Simulation summary

monoclinic ordered W₀.₂₅Mo₀.₇₅Si₂ (C2/m, No. 12), neutral Si vacancy (site 2 of 4), 36-atom cell, from the pure elements | PET-OMat-S (machine-learned potential) | defect formation energy: 2.2 eV
monoclinic Co1 Mo1 S2 Se2 (Cm, No. 8), 2D sheet, 1 layer | DFT (PBE) | work function: 4.9 eV